First-principles data

HSE06 run on tetragonal Nb₂Pt (I4/mcm), at p = 12 GPa finished: calculated energy band gap = 0.0 eV; vs measured: Nb2Pt (P42/mnm) at ambient pressure: band gap 0 eV (a metal, no gap)
DD-RSH-CAM run on trigonal MgZn₂F₆ (P3̄1m) finished: calculated energy band gap = 11.5 eV
HSE06 run on Ag3LuBr6 (R3), on the lattice of Na3LuBr6 finished: calculated energy band gap = 3.4 eV
r²SCAN run on AlN (F-43m), -1.5% biaxial strain in the (001) plane finished: calculated energy band gap = 3.8 eV; vs measured: unstrained AlN (zincblende, F-43m): band gap 5.34 eV
mBEEF run on orthorhombic SnCGeSi₅ (Pmm2), +2.25% shear, axes [001] and [010] finished: calculated energy band gap = 0.0 eV
DSH run on tetragonal Cs₂NaLiTe₂ (P4̄m2) finished: calculated energy band gap = 3.8 eV
SOGGA run on hexagonal MgMo₄AlC₂ (P6̄m2) finished: calculated energy band gap = 0.0 eV
evGW@r2SCAN run on KAlTe2 (I4/mcm) finished: calculated energy band gap = 3.2 eV